formula & symmetry & method & interband part of Im ε(ω) at a photon energy of 0.5 eV & interband part of Im ε(ω) at a photon energy of 0.75 eV & interband part of Im ε(ω) at a photon energy of 1 eV & interband part of Im ε(ω) at a photon energy of 1.25 eV & interband part of Im ε(ω) at a photon energy of 1.5 eV & interband part of Im ε(ω) at a photon energy of 2 eV \\
\hline
RbGa7 & R-3m & r2SCAN & 8.3 & 9.2 & 21 & 27 & 36 & 36 \\